crystal, case, method, remark, result
gaseous SbH2(SiMe3)⁻, "doublet, anion of: dihydrido(trimethylsilyl)antimony", ωB97X-D3(BJ), the ion is at best metastable, central atom–ligand distance d(Sb–H) 1.895 Å; antimony–silicon distance 2.502 Å; hydrogen–antimony–hydrogen angle 136 deg; narrowest H–Sb–Si angle 82 deg; largest ∠H–Sb–Si 83 deg
methylated amorphous SiO2 with 2.8 × 10¹⁴ Si-CH3/cm² and 1.4 × 10¹⁴ OH/cm² (SiOCH model), "bis(ethylcyclopentadienyl)ruthenium adsorbed on a full inhibitor layer of (dimethylamino)dimethyl(octyl)silane (bound by SiMe2(nOct)(NMe2) + H* → SiC10H23* + C2H7N; 0.7 per nm²), simulation cell cross-section 1.45 nm²", ωB97M-V//r²SCAN+rVV10, not checked against measurements; one patch of a glass that a learned potential made; the slab may have a lower form, "adsorption energy for molecular (undissociated) adsorption, negative if favorable -0.81 eV"